Simulation summary

r2SCAN gives (V_O + H) near the interface of β-Ga2O3(-201) with overlying amorphous Al2O3 (a-Al2O3 side of interface 2, d = 0.7 Å) (remark: one site in one model; the passivant doesn't stay bonded at the defect; its depth differs with its charge; the same calculation in HSE06 missed its lab check) a charge transition level (CTL) +3/+1 with the β-Ga2O3 VBM set to zero of 2.51 eV.
TASK predicts that a near-interface O vacancy in a-SiO2/β-Ga2O3(010) (0.8 Å into the β-Ga2O3 from interface 1, at a site bonded to 2 Ga + 1 Si) (remark: one site in one model; includes a wider rearrangement of the stack; the same calculation in HSE06 missed its lab check) has a charge transition level (CTL) +2/0 with the β-Ga2O3 VBM set to zero of 2.27 eV.